| Formula | Symmetry | Case | expt. | Method | Remark | Magnetic moment [μB per atom] |
|---|---|---|---|---|---|---|
| MnPt9Au2 | P4/mmm | +1.5% biaxial strain in the (100) plane | - | OFR2 | - | 0.39 |
| L12 Ni3Fe | #221 | +3% biaxial strain in the (111) plane | unstrained Ni3Fe (Cu3Au type, Pm-3m): saturation moment per atom = 1.2 μB (0 K, ordered state) | DFT-HSE06 | - | 1.52 |
| MnPtCu2 | P4/mmm | at 2.5 GPa | - | PBEsol+SOC | - | 1.13 |
| CoAg | #166 | spins ferromagnetic | - | DFT-HSE06 | - | 1.02 |
| BaGd2NiO5 | #71 | - | - | DFT-PBEsol | - | 1.68 |
| Fe5Si | #189 | +0.5% biaxial strain in the (0001) plane | - | OFR2 | - | 0.81 |
| Co3CuNi4 | #123 | on the lattice of Co3CuAl4 | - | mBEEF | - | 1.07 |
| Np2Te5 | #137 | - | - | mBEEF | doubtful: the k-mesh, or the interpolation on it, may be too coarse | 0.92 |
| CoAl2SO8 | #65 | -1.6% biaxial strain in the (001) plane | - | DFT-r2SCAN | - | 0.08 |
| CrTi5HfN7 | #160 | - | - | BEEF-vdW | - | 0.15 |
| Tl4MnSnF12 | #166 | at 8 GPa | - | PBEsol+U | - | 0.17 |
| Fe2PtAl3 | #123 | +2% uniaxial strain along [100], other dimensions held | - | DFT (LDA) | doubtful: the result may owe much to the strain of another method's geometry | 0.11 |
| Fe2Co | #164 | -2.4% biaxial strain in the (0001) plane | - | DFT-HSE06 | - | 2.52 |
| BaLuMn2O6 | P4/mmm | - | - | DFT-HSE06 | - | 0.70 |
| LuCu2O4 | #88 | - | - | BEEF-vdW | - | 0.13 |
| TiVO4 | #119 | - | - | DFT-PBEsol | - | 0.16 |
| CuMnO2 | #166 | - | - | MS0 | - | 1.00 |
| Ni3Au | #194 | on the lattice of Ni3In | unstrained Ni0.75Au0.25 (alloy, Fm-3m): saturation moment per atom = 0.32 μB (quenched solid solution, from saturation magnetisation extrapolated to 0 K) | PBEsol+SOC | - | 0.39 |
| Co6AgRu2Al6 | #69 | - | - | DFT (LDA) | - | 0.47 |
| Mn3Zn11 | Immm | -1% biaxial strain in the (001) plane | - | optPBE-vdW | - | 0.56 |
| Sr2Cu2Cr2TeS5 | #6 | on the lattice of Ba2Cu2Cr2TeS5 | - | HSEsol | - | 0.50 |
| B2 CoFe | - | - | saturation moment per atom = 2.42 μB (ordered alloy) | DFT-r2SCAN | - | 2.41 |
| rhombohedral bismuth iron oxide | - | +5.4% shear strain between [0001] and [11-20] | BiFeO3 (perovskite): saturation moment per atom = 0.01 μB (in a saturating field, 5 K, weak ferromagnetism of canted antiferromagnet, epitaxial film, SQUID magnetometry) | TM | - | 0.00 |
| Ni5Cu | P-6m2 | +1.5% biaxial strain in the (0001) plane, other dimensions held | - | DFT-PBEsol | - | 0.48 |